(V_O + N) near the interface of amorphous SiO2 with overlying monoclinic HfO2(001), 0.6 Å into the amorphous SiO2 from interface 1
functional: HISS
remark: one site in one model; includes a wider rearrangement of the stack; not checked against measurements
binding energy (positive if bound) relative to a free N atom (Fermi level at the VBM of monoclinic HfO2): 2.96 eV